Calculated properties

Within PBEsol on HSE06 geometries, the carbon–vacancy complex (C_{Al}–V_{Al}) in alpha-aluminum oxide (charge -1, spin 1/2, about C1 symmetry, nucleus: Al with 6 O at 1.80 to 2.05 Å, 1.94 Å from the atom with the most spin) is found to have a ²⁷Al quadrupolar coupling constant of 5.91 MHz and an integrated spin magnetization in the atom's Voronoi volume of -0.004 electrons.
Within DD-PBE0 on HSE06 geometries, the vacancy–vacancy complex (V_{Al}–V_{N}) in wurtzite aluminum nitride (charge -1, spin 1/2, about Cs symmetry, nucleus: Al with 3 N at 1.82 to 1.84 Å, 3.37 Å from the atom with the most spin) is found to have a ²⁷Al quadrupolar coupling constant of 25.7 MHz and an integrated spin magnetization in the atom's Voronoi volume of 0.177 electrons.